Calculated properties

## CHOH adsorbed on Si-terminated MnP-type RhSi(011) (axes b < a < c)
rev-vdW-DF2 results
remark: this method missed its lab check
formation energy (against CH4(g), H2O(g) and H2(g)): 1.52 eV

## peroxide-type STH defect (q = +2) in a-In2O3, on atoms within a few Å of an O site at the top of the valence band, originally bonded to In at 2.14 Å, In at 2.21 Å, In at 2.31 Å, In at 2.31 Å, Fermi level at the conduction band minimum, against the perfect film
DD-PBE0 results
remark: a learned potential made the glass; not checked against measurements, and a related check on crystals missed; one site in one model
formation energy (charge +2): 2.64 eV

## adsorbed NbCl on Si-terminated NbSi2(10-12)
r²SCAN+rVV10//rev-vdW-DF2 results
remark: the same calculation in rev-vdW-DF2 missed its lab check
formation energy (against Nb(s), HCl(g) and H2(g)): -2.17 eV

## Cl on O's site in amorphous In-Ga oxide (In:Ga = 1:1), at an O site originally bonded to Ga at 1.83 Å, In at 2.09 Å, In at 2.10 Å, Fermi level at the conduction band minimum, against ½Cl2 and ½O2
DD-PBE0 results
remark: a learned potential made the glass; not checked against measurements; one site in one model; the ion has left its site, so it's more like an interstitial near a neutral vacancy
formation energy (charge -1): 2.61 eV

## Co(tmeda)Cl adsorbed on Co/Si-terminated CoSi(100) precovered with 16.6 Si per nm², 1.56 nm² cell, tmeda: tetramethylethylenediamine
rev-vdW-DF2 results
remark: this method missed its lab check on clean surfaces; an adsorbed state may be short-lived
formation energy (against Co(s), CH4(g), NH3(g), HCl(g) and H2(g)): 2.82 eV

## SiClI2 adsorbed on Si-terminated CoSi2(111)
r²SCAN+rVV10//rev-vdW-DF2 results
remark: the same calculation in rev-vdW-DF2 missed its lab check
formation energy (against HCl(g), SiH4(g), HI(g) and H2(g)): -3.64 eV

## CH3C(CH3)N(ads) on Mo(321)
RPBE//rev-vdW-DF2 results
remark: the same calculation in rev-vdW-DF2 missed its lab check
formation energy (against CH4(g), NH3(g) and H2(g)): 2.28 eV

## cyclo[C(C(C)(CH3))CHCHC(CO)CHCH]* on Ru(10-11)
rev-vdW-DF2 results
remark: this method missed its lab check
formation energy (against CH4(g), H2O(g) and H2(g)): 7.50 eV